Crystal & Space group & System & Theory & Remark & Average electron effective mass [m_0] \\
\hline
Al$_4$CdSb$_4$S & R3m, No. 160 & - & mBEEF & - & 0.18 \\
InScS$_3$ & P2$_1$/m, No. 11 & - & LDA & - & 0.86 \\
Sn$_2$Pb$_2$Se$_3$Te & Amm2, No. 38 & - & r²SCAN+rVV10 & - & 0.23 \\
TeAsCl & P3m1, No. 156 & 2D sheet, 2L & HSE06+D3(BJ) & - & 0.20 \\
Pt$_2$HfS$_6$ & R$\bar{3}$, No. 148 & 2D sheet, 3L & r²SCAN+D3(BJ)-ATM & - & 0.89 \\
InAl3Ga2Te3Se3 & Cm & - & r²SCAN+D3(BJ) & - & 0.28 \\
Na$_3$H$_2$I & Immm, No. 71 & - & TASK & - & 0.50 \\
Zr$_3$Ca$_2$O$_8$ & C2/m, No. 12 & - & PBEsol & - & 1.04 \\
Zr$_4$Se$_2$TeS$_5$ & Cm, No. 8 & - & r²SCAN+D3(BJ) & - & 0.48 \\
Cd$_2$Li$_4$Si$_2$SeS$_5$Te$_2$ & P1, No. 1 & - & LDA & - & 0.23 \\
Br2ICl & C2/m & - & PBEsol+D3(BJ) & - & 1.29 \\
NiCo$_2$Rb$_2$S$_4$ & Fmmm, No. 69 & - & r²SCAN+rVV10 & doubtful & 1.03 \\